At the B1WC level, La2YScO6 [P-6m2] (remark: doubtful: it includes the strain energy of another functional's geometry) shows a ΔH_mix relative to LaScO3 (P-6m2) and LaYO3 (P-6m2) of 16.14 meV/atom.